DFT results

D03 Fe3Ga (space group Fm-3m) | PW91 | calculated bandgap 0.00 eV
Al2GaP3 (space group #21), -3% (010) biaxial strain | PBE0@PBE | calculated bandgap 2.62 eV